crystal; system; theory; remark; thermochemical threshold at 0 K [eV]
the gas-phase dissociative electron attachment e⁻ + BF3(py) → BF2(py)⁻ + F; py: pyridine; PBE0-D3(BJ)//ωB97X-D3(BJ); not checked against measurements; 5.18
gas-phase DEA pathway from Ta(SH)2 to the fragment anion SH⁻ and its neutral counterpart Ta(SH); -; PBE0-D3(BJ)//ωB97X-D3(BJ); "not checked against measurements; a ground state's spin is unsure"; 1.80
gas-phase dissociative ionization e⁻ + SiMe(NH2)2 → Si(NH2)2⁺ + CH3 + 2 e⁻; -; PBE0-D3(BJ)//ωB97X-D3(BJ); not checked against measurements; 9.85
I atom elimination from SiFClBrI upon gas-phase electron capture to leave the SiFClBr⁻ anion; -; PBE0-D3(BJ)//ωB97X-D3(BJ); not checked against measurements; 0.34
NH2CH2CH2NH + H⁻ channel of DEA to gaseous H2NCH2CH2NH2; parent molecule: ethylenediamine; B2GP-PLYP-D3(BJ)//ωB97X-D3(BJ); not checked against measurements; 3.61
the gas-phase dissociative ionization e⁻ + GeH3Me → GeH2Me⁺ + H + 2 e⁻; -; PBE0-D3(BJ)//ωB97X-D3(BJ); not checked against measurements; 10.78
gas-phase electron-impact dissociative ionization e + RuCl(CO)4 → RuCl(CO)3⁺ + CO + 2e; -; ωB97M-V//ωB97X-D3(BJ); not checked against measurements; 8.95
the gas-phase dissociative ionization e⁻ + HCOOMe → OCH3⁺ (rearranged) + HCO + 2 e⁻; parent molecule: methyl formate; PBE0-D3(BJ)//ωB97X-D3(BJ); -; 11.51
gas-phase dissociative ionization e⁻ + MoCl3(NEtMe) → MoCl2(NEtMe) + Cl⁺ + 2 e⁻; -; B2GP-PLYP-D3(BJ)//ωB97X-D3(BJ); not checked against measurements; 16.42
process GaI2(g) + e⁻ → GaI(g) + I⁺(g) + 2e⁻; -; CCSD(T)//ωB97X-D3(BJ); not checked against measurements; 11.22
gas-phase dissociative ionization e⁻ + TiCp(OH)3 → Ti(OH)3 + Cp⁺ + 2 e⁻; -; r2SCAN-D4//ωB97X-D3(BJ); not checked against measurements; 11.26
gas-phase dissociative ionization e⁻ + ReO(OMe) → Re(OMe) + O⁺ + 2 e⁻; -; PBE0-D3(BJ)//ωB97X-D3(BJ); not checked against measurements; 20.83
the gas-phase dissociative electron attachment e⁻ + AuMe(C2H4) → AuMe⁻ + C2H4; -; PBE0-D3(BJ)//ωB97X-D3(BJ); not checked against measurements; 0.64
O atom elimination from IrOBr upon gas-phase electron capture to leave the IrBr⁻ anion; -; ωB97M-V//ωB97X-D3(BJ); "not checked against measurements; a ground state's spin is unsure"; 2.98
gas-phase ion-pair formation e⁻ + GeMe3(SiMe3) → GeMe2(SiMe3)⁺ + CH3⁻ + e⁻; -; r2SCAN-D4//ωB97X-D3(BJ); not checked against measurements; 9.24
gas-phase dissociative ionization e⁻ + AlMe(NH3) → Al(NH3) + CH3⁺ + 2 e⁻; -; PBE0-D3(BJ)//ωB97X-D3(BJ); "not checked against measurements; a structure keeps a stray imaginary mode"; 12.82